First-principles data

| formula | symmetry | case | method | result |
|---|---|---|---|---|
| Tl2Hg3Se4 | C2/c | Mg incorporated on the Tl sublattice, 1 out of 8 | DFT (r2SCAN) | ΔE_sub -0.34 eV |
| Rb2AgNiF6 | Fm-3m | (110) surface, film 5.9 angstroms in thickness | DFT (r2SCAN) | mean nearest-neighbour distance 2.094 Å; film thickness (nucleus to nucleus) 5.321 Å; minimum interatomic distance 1.790 Å |